vdW-DF3-opt2 predicts that wurtzite BeS has a cell volume per atom of 14.3 Å^3/atom.